When Pd₅CrTe in P4/mmm (pressure: 16 GPa) is calculated with MVS, the D(E) averaged from about 0.4 eV below to about 0.4 eV above EF is 0.636 states/eV per atom and the maximum spin magnetic moment on a single atom is 3.672 Bohr magnetons.